DFT results

crystal	symmetry	theory	atomic volume [Å³/atom]
zinc-blende GaBi	F-43m	AM05	32.6
ZrGeSiN₄	Pm	GGA-PBEsol	12.8